Calculated properties

α-quartz SiO2 (space group P3221), Os on Si's site, in its lowest form at each charge | HSE06 (remark: the supercell may bias an open shell's anisotropy; not checked against measurements) | lowest principal elastic dipole moment at charge -1 and E_F = E_v (positive sign: defect expands the lattice): -8.6 eV | median eigenvalue of P_ij for q = -1 and E_F = E_v (positive = lattice expansion): 8.2 eV | highest elastic dipole principal value for the defect with charge -1, Fermi level at the top of the valence band (expansion positive): 10.5 eV
alpha-Al₂O₃ (space group #167), cobalt at an interstitial site, charge-state-specific ground-state geometry | r²SCAN (remark: the supercell may bias an open shell's anisotropy; not checked against measurements) | lowest principal elastic dipole moment at charge +2 and E_F = E_v (positive sign: defect expands the lattice): 9.5 eV | median eigenvalue of P_ij for q = +2 and E_F = E_v (positive = lattice expansion): 9.5 eV | highest elastic dipole principal value for the defect with charge +2, Fermi level at the top of the valence band (expansion positive): 38.6 eV
monoclinic ZrO₂, arsenic at the zirconium position, charge-state-specific ground-state geometry | r²SCAN (remark: not checked against measurements) | lowest principal elastic dipole moment at charge +1 and E_F = E_v (positive sign: defect expands the lattice): -18.0 eV | median eigenvalue of P_ij for q = +1 and E_F = E_v (positive = lattice expansion): -5.1 eV | highest elastic dipole principal value for the defect with charge +1, Fermi level at the top of the valence band (expansion positive): 3.7 eV
Si, arsenic substitutional paired with a nitrogen substitutional, charge-state-specific ground-state geometry | HSE06 | lowest eigenvalue of the elastic dipole tensor in charge state 0 (positive for lattice expansion): -19.5 eV | median of the three elastic dipole tensor eigenvalues for the defect with charge 0 (positive when the crystal tends to expand): -19.5 eV | largest eigenvalue of the defect force-dipole tensor at charge 0 (positive when the defect expands the lattice): 4.2 eV
HfO2 (space group Pca21), W on Hf's site, in its lowest form at each charge | DD-r2SCAN (remark: not checked against measurements) | lowest principal elastic dipole moment at charge +2 and E_F = E_v (positive sign: defect expands the lattice): -11.7 eV | median eigenvalue of P_ij for q = +2 and E_F = E_v (positive = lattice expansion): -8.2 eV | highest elastic dipole principal value for the defect with charge +2, Fermi level at the top of the valence band (expansion positive): -0.4 eV
GaN, nickel at the gallium position, charge-state-specific ground-state geometry | HSE06 (remark: not checked against measurements) | lowest principal elastic dipole moment at charge -1 and E_F = E_v (positive sign: defect expands the lattice): 0.7 eV | median eigenvalue of P_ij for q = -1 and E_F = E_v (positive = lattice expansion): 2.3 eV | highest elastic dipole principal value for the defect with charge -1, Fermi level at the top of the valence band (expansion positive): 3.1 eV
AlN, silicon at an interstitial site, lowest-energy structure on the migration pathway | r²SCAN (remark: a rival form or path lies close; not checked against measurements) | lowest eigenvalue of the elastic dipole tensor in charge state 0 (positive for lattice expansion): 24.9 eV | median of the three elastic dipole tensor eigenvalues for the defect with charge 0 (positive when the crystal tends to expand): 28.3 eV | largest eigenvalue of the defect force-dipole tensor at charge 0 (positive when the defect expands the lattice): 35.6 eV
B31 NiSi, ruthenium at the nickel position | GGA-PBEsol (remark: not checked against measurements) | P_min, lowest principal value of the elastic dipole tensor P_ij (P > 0 for expansion): 3.5 eV | second-largest principal component of the elastic dipole tensor (positive if the defect expands the lattice): 5.1 eV | largest eigenvalue of the defect force-dipole tensor (positive when the defect expands the lattice): 7.6 eV
HfSiO₄ (space group #141), missing oxygen atom paired with a missing oxygen atom, charge-state-specific ground-state geometry | DD-r2SCAN (remark: the supercell may bias an open shell's anisotropy; not checked against measurements) | lowest principal elastic dipole moment at charge +1 and E_F = E_v (positive sign: defect expands the lattice): -10.7 eV | median eigenvalue of P_ij for q = +1 and E_F = E_v (positive = lattice expansion): -5.8 eV | highest elastic dipole principal value for the defect with charge +1, Fermi level at the top of the valence band (expansion positive): 0.2 eV
cubic In₂O₃, fluorine at the oxygen position paired with fluorine at an interstitial site, charge-state-specific ground-state geometry | DD-r2SCAN (remark: not checked against measurements) | lowest eigenvalue of the elastic dipole tensor in charge state 0 (positive for lattice expansion): 3.9 eV | median of the three elastic dipole tensor eigenvalues for the defect with charge 0 (positive when the crystal tends to expand): 9.3 eV | largest eigenvalue of the defect force-dipole tensor at charge 0 (positive when the defect expands the lattice): 10.8 eV
β-Ga2O3 (space group C2/m), C on O's site next to interstitial H, in its lowest form at each charge | DD-r2SCAN (remark: not checked against measurements) | lowest principal elastic dipole moment at charge +3 and E_F = E_v (positive sign: defect expands the lattice): -0.1 eV | median eigenvalue of P_ij for q = +3 and E_F = E_v (positive = lattice expansion): 12.5 eV | highest elastic dipole principal value for the defect with charge +3, Fermi level at the top of the valence band (expansion positive): 23.1 eV
C54 TiSi₂ (space group #70), aluminum at the titanium position | RPBE (remark: not checked against measurements) | P_min, lowest principal value of the elastic dipole tensor P_ij (P > 0 for expansion): -1.1 eV | second-largest principal component of the elastic dipole tensor (positive if the defect expands the lattice): 1.7 eV | largest eigenvalue of the defect force-dipole tensor (positive when the defect expands the lattice): 4.0 eV
InGaZnO₄ (space group #10), tin at the gallium position paired with a zinc-on-gallium antisite, chemically ordered cations, lowest-energy relaxed structure in each charge state | HSE06 (remark: not checked against measurements) | lowest eigenvalue of the elastic dipole tensor in charge state 0 (positive for lattice expansion): 9.7 eV | median of the three elastic dipole tensor eigenvalues for the defect with charge 0 (positive when the crystal tends to expand): 11.4 eV | largest eigenvalue of the defect force-dipole tensor at charge 0 (positive when the defect expands the lattice): 11.6 eV
β-Si3N4 (space group P63/m), interstitial O, in its lowest form at each charge | HSE06 (remark: not checked against measurements) | lowest eigenvalue of the elastic dipole tensor in charge state 0 (positive for lattice expansion): -1.3 eV | median of the three elastic dipole tensor eigenvalues for the defect with charge 0 (positive when the crystal tends to expand): 5.9 eV | largest eigenvalue of the defect force-dipole tensor at charge 0 (positive when the defect expands the lattice): 8.0 eV
BN (space group F-43m), interstitial N, in its lowest form at each charge | r²SCAN (remark: not checked against measurements) | lowest principal elastic dipole moment at charge +1 and E_F = E_v (positive sign: defect expands the lattice): 18.2 eV | median eigenvalue of P_ij for q = +1 and E_F = E_v (positive = lattice expansion): 18.2 eV | highest elastic dipole principal value for the defect with charge +1, Fermi level at the top of the valence band (expansion positive): 41.1 eV
4H-SiC, phosphorus at the silicon position paired with fluorine at an interstitial site, charge-state-specific ground-state geometry | HSE06 (remark: the pair may not be bound; not checked against measurements) | lowest principal elastic dipole moment at charge +2 and E_F = E_v (positive sign: defect expands the lattice): 5.2 eV | median eigenvalue of P_ij for q = +2 and E_F = E_v (positive = lattice expansion): 5.6 eV | highest elastic dipole principal value for the defect with charge +2, Fermi level at the top of the valence band (expansion positive): 22.0 eV
zinc-blende GaP (space group F-43m), interstitial H, in its lowest form at each charge | HSE06 (remark: not checked against measurements) | lowest principal elastic dipole moment at charge -1 and E_F = E_v (positive sign: defect expands the lattice): -0.2 eV | median eigenvalue of P_ij for q = -1 and E_F = E_v (positive = lattice expansion): 1.9 eV | highest elastic dipole principal value for the defect with charge -1, Fermi level at the top of the valence band (expansion positive): 1.9 eV
alpha-Ti (space group P63/mmc), W on Ti's site next to a vacancy of Ti, in the lowest form on its migration path | GGA-PBEsol (remark: a rival form or path lies close; this method missed its lab check) | P_min, lowest principal value of the elastic dipole tensor P_ij (P > 0 for expansion): -9.4 eV | second-largest principal component of the elastic dipole tensor (positive if the defect expands the lattice): -7.4 eV | largest eigenvalue of the defect force-dipole tensor (positive when the defect expands the lattice): -3.2 eV
hexagonal La₂O₃, hydrogen at an interstitial site paired with an oxygen self-interstitial, charge-state-specific ground-state geometry | DD-r2SCAN (remark: the same atoms are lower as another defect; the pair may not be bound; the supercell may bias an open shell's anisotropy; not checked against measurements) | lowest principal elastic dipole moment at charge +2 and E_F = E_v (positive sign: defect expands the lattice): 14.8 eV | median eigenvalue of P_ij for q = +2 and E_F = E_v (positive = lattice expansion): 17.3 eV | highest elastic dipole principal value for the defect with charge +2, Fermi level at the top of the valence band (expansion positive): 20.7 eV
Mo, ruthenium substitutional paired with a monovacancy, lowest-energy structure on the migration pathway | GGA-PBEsol (remark: a rival form or path lies close; this method missed its lab check) | P_min, lowest principal value of the elastic dipole tensor P_ij (P > 0 for expansion): -14.1 eV | second-largest principal component of the elastic dipole tensor (positive if the defect expands the lattice): -13.2 eV | largest eigenvalue of the defect force-dipole tensor (positive when the defect expands the lattice): -13.2 eV
wurtzite BeO, hydrogen at an interstitial site, charge-state-specific ground-state geometry | HSE06 (remark: not checked against measurements) | lowest principal elastic dipole moment at charge +1 and E_F = E_v (positive sign: defect expands the lattice): 3.3 eV | median eigenvalue of P_ij for q = +1 and E_F = E_v (positive = lattice expansion): 3.3 eV | highest elastic dipole principal value for the defect with charge +1, Fermi level at the top of the valence band (expansion positive): 12.9 eV
cubic BAs, missing boron atom, charge-state-specific ground-state geometry | HSE06 (remark: not checked against measurements) | lowest principal elastic dipole moment at charge -2 and E_F = E_v (positive sign: defect expands the lattice): -8.9 eV | median eigenvalue of P_ij for q = -2 and E_F = E_v (positive = lattice expansion): 1.5 eV | highest elastic dipole principal value for the defect with charge -2, Fermi level at the top of the valence band (expansion positive): 2.5 eV
ordered Hf₀.₅Zr₀.₅O₂ (space group #7), copper at the hafnium position, ordered alloy, lowest-energy configuration for each charge state | HSE06 (remark: not checked against measurements) | lowest principal elastic dipole moment at charge -3 and E_F = E_v (positive sign: defect expands the lattice): 4.5 eV | median eigenvalue of P_ij for q = -3 and E_F = E_v (positive = lattice expansion): 14.5 eV | highest elastic dipole principal value for the defect with charge -3, Fermi level at the top of the valence band (expansion positive): 16.7 eV
hcp Ru (space group P63/mmc), Zr on Ru's site | r²SCAN (remark: the same calculation in PBEsol missed its lab check) | P_min, lowest principal value of the elastic dipole tensor P_ij (P > 0 for expansion): 13.1 eV | second-largest principal component of the elastic dipole tensor (positive if the defect expands the lattice): 13.1 eV | largest eigenvalue of the defect force-dipole tensor (positive when the defect expands the lattice): 17.6 eV